[transition-state theory on r²SCAN+rVV10] amorphous SiO2 with 4.1 OH per nm², carrying the product of O-H* + Mo(MeCp)(CO)2(NO) → O-Mo(CO)2(NO)* + MeCpH, reaction Mo(CO)2(NO)* + H2 → Mo(CO)(NO)(H2)* + CO, surface cell area 1.45 nm², p = 10 Pa (remark: not checked against measurements; one patch of a glass that a learned potential made; the saddle may be that of another motion; the slab has a lower form): log10 of net reaction events per site per second at 150 °C, disregarding competing reactions = -13.1, log10 of net reaction events per site per second at 250 °C, disregarding competing reactions = -9.9, log10 of net reaction events per site per second at 350 °C, disregarding competing reactions = -7.8, log10 of net reaction events per site per second at 450 °C, disregarding competing reactions = -6.3
[transition-state theory on r²SCAN+rVV10] clean TiN(100), reaction C5H9O2* → C4H9* + CO2 at a full inhibitor layer of pivalic acid (bound by tBuCOOH → C5H9O2* + ½ H2; 3.9 per nm²), lateral cell area: 1.78 nm² (remark: this method missed its lab check on layers' densities and losses; from a constrained structure, not a true saddle; its electronic state is in doubt; the path was followed in a higher electronic state; the saddle may be that of another motion; with estimated vibrations): kB T² d ln k_fwd/dT at 250 °C = 3.30 eV, log10 of the forward pre-exponential factor (in s⁻¹) at 250 °C = 13.3, log10 k_fwd (k_fwd in s⁻¹) at 250 °C = -18.5, log10 kr (reverse reaction, kr in s⁻¹) at 250 °C = 6.1
[transition-state theory on optB88-vdW//r²SCAN+rVV10] clean tungsten (110) surface, tetrakis(dimethylamido)hafnium adsorbed on a full inhibitor layer of tris(dimethylamino)(methyl)silane (bound by SiMe(NMe2)3 → SiC5H15N2* + C2H6N*; 1.3 per nm²), less one molecule per cell,, surface cell area 1.48 nm², p = 10 Pa (remark: not checked against measurements; with estimated vibrations): log10 of the equilibrium fractional coverage by the intact molecule at 250 °C, ignoring reactions = -2.5
[transition-state theory on ωB97M-V//r²SCAN+rVV10] hydroxylated m-HfO₂(1̄11) (2.3 terminal OH/nm², 2.3 bridging OH/nm²), reaction Ru(dmbd)(CO)3 → RuC9H10O3* (in which the surface's O-H bond parts; Ru(dmbd)(CO)3 = tricarbonyl(2,3-dimethylbutadiene)ruthenium), surface cell area 1.31 nm², p = 10 Pa (remark: r2SCAN+rVV10 missed its lab check on sticking probabilities; the product can fall back, so it assumes a further step that takes 1 s): log10 of net reaction events per site per second at 150 °C, disregarding competing reactions = -6.4, log10 of net reaction events per site per second at 250 °C, disregarding competing reactions = -8.3, log10 of net reaction events per site per second at 350 °C, disregarding competing reactions = -9.6, log10 of net reaction events per site per second at 450 °C, disregarding competing reactions = -10.5
[transition-state theory on rev-vdW-DF2//r²SCAN+rVV10] clean ruthenium (0001) surface, reaction [C7H18NSi]* + Ru(EtCp)2 → EtCp* + [C7H18NSi]Ru(EtCp)* (Ru(EtCp)2 = bis(ethylcyclopentadienyl)ruthenium) at a full inhibitor layer of (diethylamino)trimethylsilane (bound by SiMe3(NEt2) → SiC7H18N* + ½ H2; 1.9 per nm²), surface cell area 1.57 nm², p = 10 Pa (remark: not checked against measurements; from a constrained structure, not a true saddle; with estimated vibrations): log10 of the rate constant from the adsorbed state in s⁻¹ at 250 °C = -34.8
[transition-state theory on optB88-vdW//r²SCAN+rVV10] Si(110) covered by a monolayer of hydrogen (one atom bound to each uppermost Si), tricarbonyl(2,3-dimethylbutadiene)ruthenium adsorbed, lateral cell area: 1.25 nm² (remark: not checked against measurements): decadic logarithm of the molecular desorption rate constant in s⁻¹ at 150 °C = 11.5, decadic logarithm of the molecular desorption rate constant in s⁻¹ at 250 °C = 12.7